First-principles data

At the Meep, on r2SCAN level, InZrPt2 (Fm-3m) shows a polarization extinction ratio (PER) of the wire grid at 365 nm of 37.1 dB and an optical transmission through the wire-grid polarizer (WGP) at 365 nm of 63 %. At the r2SCAN level, Al3CuLa (I4mm) shows a magnetic moment per atom of 0.0 μB/atom. According to optB86b-vdW, Hf3Si2 (P4/mbm) has a mean atomic volume of 18 Å³/atom. At the r2SCAN+rVV10 level, InSiS (R-3m) shows a G-modulus of 24 GPa and a modulus of elasticity in tension of 60 GPa. According to r2SCAN+rVV10, Ca(N3)2 (Fddd) has a magnetic moment per atom of 0.0 μB/atom. According to r2SCAN, AgBTe2 (I-42d) has a highest principal lattice thermal conductivity (LTC) at 300 K from an r2SCAN phonon BTE calculation of 1.54 W/(m K). At the HSE06 with spin-orbit coupling level, In2CuLiSe4 (I-4) shows a DOS effective mass of electrons in the n region of 0.20 mₑ and a calculated difference between the lowest direct and fundamental band gaps (E_dir − Eg) of 0.00 eV. According to r2SCAN+rVV10, ZnInAlSe4 (I-4) has a mean atomic volume of 25 Å³/atom. According to r2SCANh, garnet-type In2Ca3Ge3O12 has a calculated direct gap Eg^dir of 4.48 eV, a ρ of 5.08 g cm⁻³ and an energy relative to competing phases of -55 meV per atom. At the r2SCAN level, Cu2MgGeTe4 (I-42m) (temperature: 600, carriers: holes, doping: 19) shows a hole drift mobility along the second-best axis at T = 600 K from AMSET of 116 cm2/V·s, a relative contribution of polar optical phonons to hole scattering in the pure crystal at 600 K of 85 %, a Fröhlich scattering rate for holes in the pristine material at 600 K of 23.1 per ps, a hole mobility at p = 10¹⁹ cm⁻³ and 600 K (AMSET) of 86 cm2/V·s, a hole conductivity σp from AMSET (10¹⁹ holes/cm³, 600 K) of 171 S/cm and an AMSET best-axis power factor S²σ at optimal hole doping at 600 K of 31.0 μW/(cm K²). At the r2SCAN0 level, barium orthogermanate (I4/mmm) shows a calculated direct gap Eg^dir of 5.96 eV, a ρ of 6.70 g cm⁻³ and an energy relative to competing phases of 161 meV per atom. Experimentally, Ba2GeO4 (orthorhombic, Pnma) has a density of 5.71 g/cm³. According to phonons at Γ and the response to a field (r2SCAN), ZnGa2GeN4 (Pmn21) (temperature: 600, bands: hse06, carriers: holes, doping: 19) has a zero-frequency dielectric constant ε(0) given to AMSET of 10.0 and an effective phonon energy for polar optical scattering of 87 meV. According to ensemble Monte Carlo (on r2SCAN's valleys corrected by HSE06, with an input set by hand), chalcopyrite AgGaSe2 (I-42d) (bands: hse06, direction: fastest, kelvin: 300, field: 100, length: 50, mass: 0.14, screening: 0.04) (remark: with an input chosen by hand) has an average electron velocity over the first 50 nm at 100 kV/cm of 2.87 10⁷ cm/s and a Monte Carlo electron mobility along the field of 730 cm2/V·s. According to HSE06, half-Heusler RuTaSb has a ΔHf of -0.6 eV atom⁻¹. According to r2SCAN, LaTeI (Pmmn) has a bulk modulus of 12 GPa. According to r2SCAN+U, Ca6AlCr3Si6O24 (C2/c) has a Λ50 (r2SCAN+U phonon BTE, 300 K) of 68.0 nm and a four-phonon contribution to the total scattering rate of heat-carrying phonons at 300 K (BTE, r2SCAN+U) of 2.8 %.